Computed values

hexagonal Sr2Rh2Br in P6_3/mmc by r²SCAN+rVV10 → electric field gradient Vzz at Br -0.12 ×10²¹ V/m², Br quadrupolar asymmetry parameter ηQ 0.00, Br quadrupolar coupling constant CQ (absolute value) 0.861 MHz, Br NQR frequency ν_NQR (highest line) 0.430 MHz
C24H22CuN4O8 in P-1 by r²SCAN+rVV10 → average QTAIM atomic volume of N 13.2 Å3, average QTAIM atomic volume of H 5.6 Å3, average QTAIM atomic volume of Cu 12.5 Å3, average QTAIM atomic volume of C 9.5 Å3, average QTAIM atomic volume of O 17.0 Å3
orthorhombic RbGdHgTe3 in Cmcm by r²SCAN+rVV10 → E_form -1.2 eV per atom
monoclinic Sr2FeWO6 in P2_1/c by r²SCAN+U shifted to the HSE06 gap → long-wavelength refractive index 2.20, ε∞ 4.86, RI at 589 nm 2.43, birefringence in the long-wavelength limit 0.068, birefringence (λ = 589 nm) 0.238, E_onset (direct absorption, α = 1/μm) 2.15 eV
rhombohedral Li2PdPtH6 in R-3 by r²SCAN → unscreened Drude ħω_p 5.30 eV, lowest volume plasmon energy Ep 4.08 eV, transparency bandwidth above the plasmon resonance 0.00 eV, total solar absorptance of an opaque surface 37 %, light transmittance τv of a 10 nm layer 27 %, width of the photon-energy range with hyperbolic dispersion 0.00 eV
rhombohedral Ti6GaC in R-3 by r²SCAN → E_form -0.4 eV per atom
hexagonal Gd3Au7Sn3 in P6_3/m by r²SCAN → maximum integrated spin magnetization within an atomic sphere 7.07 μB
tetragonal Rh2MnSi in P4/mmm by r²SCAN → wavelength of the reflectance dip 460 nm, reflectance R(λ_dip) 40 %